When WS3 (#113) is calculated with PET-MAD-S 1.6 (machine-learned potential) (remark: doubtful), the energy difference ΔE with respect to the P6/mmm phase is -154.1 meV per atom.